Computed values

| compound | case | theory | remark | result |
|---|---|---|---|---|
| H-terminated Si(111) (one H per surface Si atom) | etch step (*Si)SiH2F + H(g) → *Si• + SiH3F(g) (H• breaking the last Si-Si back bond), 1.15 nm² slab model | r²SCAN+rVV10 | not checked against measurements | adsorption energy before reaction (negative if bound) -0.04 eV; reaction energy (from the separated reactants to the separated products) -1.02 eV; reaction energy (from the separated reactants to the adsorbed products, before desorption) -1.23 eV; desorption energy of the gaseous product 0.21 eV |
| clean InAs(110) | etch step COF2(g) → COF (on 1 As) + F (on 1 In) (COF2 breaking its C-F bond), A = 1.57 nm² per surface cell | ωB97M-V//r²SCAN+rVV10 | not checked against measurements | adsorption energy before reaction (negative if bound) -0.51 eV; reaction energy (from the separated reactants to the product) -0.99 eV |
| amorphous Si2N2O terminated with 1.7 NH2, 3.4 OH and 3.4 NH groups per nm² | etch step (*O)2Si(OH)2 + H2O(g) → (*O)Si(OH)3 + *OH (H2O breaking the Si-O back bond, with a neighbouring group of the surface as the proton's relay; once the site has reacted with 1 H2O), initial d(Si-O) = 1.60, 1.63, 1.63, 1.63 Å at the reacting Si, 1.63 Å bond broken, cell area 1.18 nm² | rev-vdW-DF2//r²SCAN+rVV10 | not checked against measurements; one patch of a glass that a learned potential made; one site of one small amorphous model; the surface is metastable, as it has a lower form | adsorption energy before reaction (negative if bound) -0.77 eV; reaction energy (from the separated reactants to the product, at the best site found) -1.06 eV |
| amorphous Al2O3 with 7.2 F per nm² | ligand transfer F* + Al(C2H5)3 → C2H5* + AlF(C2H5)2, which hands C2H5 to a top Al atom (originally bonded to 2 O and 2 F), 1.11 nm² cell | RPBE//r²SCAN+rVV10 | not checked against measurements; one patch of a glass that a learned potential made; the surface is metastable, as it has a lower form | adsorption energy before reaction (negative if bound) -0.54 eV; reaction energy (from the separated reactants to the separated products) -0.18 eV; reaction energy (from the separated reactants to the adsorbed products, before desorption) -0.02 eV; desorption energy of the gaseous product -0.16 eV |